- one niobium atom on an unsupported 1T-phase HfS2 monolayer with one sulfur vacancy on the upper side, as-landed position, atom supplied from below: r2SCAN+rVV10 (remark: the spin state depends on the k-mesh) site-projected moment of Nb (Hirshfeld scheme) 0.10 μ_B, net spin magnetization 1 μ_B